Computed values

## BaY4Te6 (Cmcm)
r2SCAN+rVV10 results
atomic volume: 32.7 A^3/atom

## Sr<sub>4</sub>Cu<sub>3</sub>Au (Pmm2, No. 25)
r²SCAN results
atomic volume: 28.5 A^3/atom

## K<sub>2</sub>BiSbS<sub>4</sub> (P2/m, No. 10)
r2SCAN+rVV10 results
atomic volume: 26.2 A^3/atom

## RbKCaCl<sub>4</sub> (I4mm, No. 107)
r2SCAN+rVV10 results
atomic volume: 31.9 A^3/atom